Computed values

We ran DFT (PBE) on orthorhombic SrNi2Si4 (Fddd) and found that its formation energy from the elements is -0.3 eV per atom.
When K2H2OS (Pm) is calculated with DFT (PBE) (remark: doubtful: it includes the strain energy of another functional's geometry), the formation energy from the elements is -1.1 eV per atom.
When cubic KCu3VS4 (P-43m) is calculated with DFT (PBEsol), the formation energy from the elements is -0.6 eV per atom.
We ran vdW-DF-C09 on orthorhombic YNbO4 (Cmmm) (remark: doubtful: it includes the strain energy of another functional's geometry) and found that its formation energy from the elements is -3.3 eV per atom.
We ran MACE-MPA-0 (machine-learned potential) on trigonal GeTiO4 (P321) and found that its formation energy from the elements is -2.5 eV per atom.
When ZrGe3O8 (C2/m) is calculated with MACE-MPA-0 (machine-learned potential), the formation energy from the elements is -2.1 eV per atom.
When monoclinic CsYGa4H4 (P2/m) is calculated with PET-OMat-S (machine-learned potential), the formation energy from the elements is -0.2 eV per atom.
We ran LAK on wurtzite AlP (P6_3mc) and found that its formation energy from the elements is -0.8 eV per atom. Measurements on AlP (F-43m) find a formation enthalpy of -166.5 kJ/mol (single crystal, 298 K).
We ran DFT (PBE) on tetragonal CsYV2O6 (P4/mmm) and found that its formation energy from the elements is -2.4 eV per atom.
When paraelectric LiNbO3 (R-3c) is calculated with DFT (PBEsol) (remark: doubtful: it includes the strain energy of another functional's geometry), the formation energy from the elements is -2.6 eV per atom. In the lab, LiNbO3 (R3c) shows a formation enthalpy of -1338 kJ/mol.
We ran BLYP on tetragonal MnFeNi6 (P4/mmm) (remark: doubtful: it includes the strain energy of another functional's geometry) and found that its formation energy from the elements is -0.1 eV per atom.
We ran DFT-LDA on normal spinel Fe2TiO4 and found that its formation energy from the elements is -2.1 eV per atom. Experiment gives Fe2TiO4 (Fd-3m) a formation enthalpy of -1515 kJ/mol, or -2.2435 eV/atom (298 K).
When rhombohedral Cr2AlNbSe6 (R3) is calculated with LAK (remark: doubtful: it includes the strain energy of another functional's geometry), the formation energy from the elements is -0.7 eV per atom.
When IrNiSi (Pnma) is calculated with DFT (PBE), the formation energy from the elements is -0.5 eV per atom.
We ran DFT (r2SCAN) on trigonal LaScO3 (P3m1) and found that its formation energy from the elements is -3.7 eV per atom.
We ran revPBE on TlMnF4 (P-43m) (remark: doubtful: it includes the strain energy of another functional's geometry) and found that its formation energy from the elements is -2.1 eV per atom.